First-principles data

Mg and Ta co-doped wurtzite GaN (4.17% and 2.08% of cation sites, respectively), zero stress, one Ga45Mg2TaN48 special quasirandom structure (SQS), single-domain by DFT-LDA (remark: not checked against measurements) -> e33 0.89 C/m², e31 -0.47 C/m², e15 -0.32 C/m², effective piezoelectric stress coefficient e31,f of a clamped film -0.71 C/m²
polar orthorhombic (Pca21) Hf0.5Zr0.5O2, (011) film at +3% biaxial strain, one quasi-random Hf16Zr16O64 cell, single domain, axis 1 the long one and 3 along the polarization as counted from fluorite by DFT-LDA (remark: not checked against measurements) -> e33 -1.89 C/m², e31 -2.85 C/m², e32 -2.07 C/m², e15 -0.54 C/m², e24 0.66 C/m²